{"formula": "ordered Ga₀.₅Al₀.₅N", "sg": "P3m1", "case": "+3% biaxial strain parallel to (0001)", "xc": "vdW-DF2", "hole mass (harmonic mean over directions) [m_e]": 0.591}
{"formula": "YGa₂N₃", "sg": "Immm", "xc": "HSE06", "calculated smallest direct gap [eV]": 2.159}
{"formula": "ordered Cd₀.₅Zn₀.₅O", "sg": "P3m1", "case": "+2% biaxial strain parallel to (0001)", "xc": "MACE-MPA-0+D3(BJ) (machine-learned potential)", "remark": "without LO-TO splitting", "highest zone-center phonon [cm-1]": 510}
{"formula": "BaCa₂Ti₃O₉", "sg": "Cmmm", "case": "at a pressure of 3 GPa", "xc": "rigid-ion Morse (force field)", "volume [Å³/atom]": 11.7}
{"formula": "TiMo₇", "sg": "P2/m", "xc": "SevenNet-0 (machine-learned potential)", "formation energy [eV/atom]": -0.10}
{"formula": "AuCuCd₂Pb₂", "sg": "F222", "case": "+3% uniaxial deformation along [001]", "xc": "PET-OMAD-S (machine-learned potential)", "energy relative to the unstrained cell [meV/atom]": 2.216, "uniaxial stress, positive in tension [GPa]": 1.163}
{"formula": "K₂Ag₂SeTe", "sg": "P4mm", "xc": "PBE", "remark": "doubtful: it includes the strain energy of another functional's geometry", "formation energy [eV/atom]": -0.62}
{"formula": "WZrS₃Se", "sg": "P3m1", "case": "-2.4% biaxial strain parallel to (0001)", "xc": "PBE+D3(BJ)", "remark": "doubtful", "density of states within about 0.2 eV of the Fermi level [states/eV per atom]": 0.224}
{"formula": "ordered HgSe₀.₅Te₀.₅", "sg": "P4̄m2", "xc": "Stillinger-Weber (force field)", "bulk modulus [GPa]": 46}
{"formula": "LiCaCuAl", "sg": "F4̄3m", "xc": "PBEsol", "density of states within about 0.2 eV of the Fermi level [states/eV per atom]": 0.606, "mean Fermi velocity [10⁵ m/s]": 4.166}
{"formula": "VSbO3", "sg": "Cc", "xc": "PBE+U", "magnetic moment [μB/atom]": 0.40}
{"formula": "GeSb₂Te₄", "case": "isolated sheet", "xc": "PW91", "calculated band gap [eV]": 0.32}
{"formula": "TaSe2", "case": "sheet, +1.5% uniaxial strain along a shortest lattice vector, other dimensions held", "xc": "MACE-MPA-0 (machine-learned potential)", "remark": "without LO-TO splitting", "highest zone-center phonon [cm-1]": 245}
{"formula": "ordered Ge₀.₁₂₅Si₀.₈₇₅C", "sg": "R3m", "xc": "rSCAN", "electron effective mass [m_e]": 0.46}
{"formula": "Cd₃HgS₂Se₂", "sg": "Pmm2", "xc": "MACE-MPA-0 (machine-learned potential)", "shear modulus (Hill average) [GPa]": 13.56, "Young's modulus (Hill average) [GPa]": 36.85, "Poisson's ratio (Hill average)": 0.359, "longitudinal speed of sound in a polycrystal [km/s]": 3.335, "transverse speed of sound in a polycrystal [km/s]": 1.563, "elastic Debye temperature [K]": 171.7}
{"formula": "InGaSSe", "sg": "P6̄m2", "xc": "LDA", "formation energy [eV/atom]": -0.57}
{"formula": "Ni2CuSn", "sg": "F-43m", "xc": "PBEsol", "density of states within about 0.2 eV of the Fermi level [states/eV per atom]": 0.561, "mean Fermi velocity [10⁵ m/s]": 6.073}
{"formula": "Ta₂GeTe", "sg": "Imm2", "case": "-3% biaxial strain parallel to (010)", "xc": "PBE", "density of states within about 0.2 eV of the Fermi level [states/eV per atom]": 0.242, "mean Fermi velocity [10⁵ m/s]": 3.451, "energy relative to the unstrained cell [meV/atom]": 25.58, "mean in-plane stress, positive in tension [GPa]": -7.040}
{"formula": "ordered Cs₀.₅Na₁.₅S", "sg": "C2/m", "xc": "PBEsol+D3(BJ)", "formation energy [eV/atom]": -1.23}
{"formula": "Zr2TiGeO8", "sg": "Cm", "case": "at 20 GPa", "xc": "PBEsol", "volume [Å³/atom]": 11.7}
{"formula": "hcp Pt", "xc": "rSCAN", "remark": "doubtful", "density of states within about 0.2 eV of the Fermi level [states/eV per atom]": 1.726}
{"formula": "SnAl2HfO6", "sg": "P4/mmm", "case": "at 2 GPa", "xc": "PBE", "calculated smallest direct gap [eV]": 2.277}
{"formula": "LiScBr₄", "sg": "Cmmm", "xc": "GW (G0W0 from PBE)", "calculated band gap [eV]": 4.57}
{"formula": "InGaSe2", "sg": "P-3m1", "case": "+2.4% biaxial strain in the (0001) plane, other dimensions held", "xc": "PBE+D3(BJ)", "remark": "without LO-TO splitting", "highest zone-center phonon [cm-1]": 252}
{"formula": "GeSn₂S₃Se₃", "case": "isolated sheet", "xc": "LDA", "hole mass (harmonic mean over directions) [m_e]": 0.471}
{"formula": "In₃PAsSb", "sg": "Imm2", "xc": "PBE", "density [g/cm³]": 5.160, "mean distance to the nearest neighbour [Å]": 2.682, "lattice constant a [Å]": 4.431, "lattice constant b [Å]": 4.431, "lattice constant c [Å]": 18.75, "mean distance from the In site to its 4 nearest neighbours [Å]": 2.714}
{"formula": "TaIrTe4", "sg": "Pmn21", "case": "+2% biaxial strain in the (001) plane", "xc": "MACE-MPA-0+D3(BJ) (machine-learned potential)", "volume [Å³/atom]": 26.3}
{"formula": "ZrTe2", "case": "sheet, +1.5% biaxial strain in its plane", "xc": "LDA", "lowest optical phonon at the zone centre (negative if imaginary) [cm⁻¹]": 99.55}
{"formula": "WCo2Al", "sg": "Fm-3m", "case": "spins ferromagnetic", "xc": "SCAN", "largest spin moment on one atom [μB]": 1.372}
{"formula": "TiHfCN", "sg": "P4/mmm", "case": "+1.5% biaxial strain parallel to (001)", "xc": "PBE", "density of states within about 0.2 eV of the Fermi level [states/eV per atom]": 0.301, "mean Fermi velocity [10⁵ m/s]": 6.560, "energy relative to the unstrained cell [meV/atom]": 9.275, "mean in-plane stress, positive in tension [GPa]": 8.863}
{"formula": "NbNiSi₄", "sg": "F222", "xc": "optB88-vdW", "density of states within about 0.2 eV of the Fermi level [states/eV per atom]": 0.741}
{"formula": "Cr6PAs5", "sg": "R32", "xc": "PBE", "magnetic moment [μB/atom]": 1.09}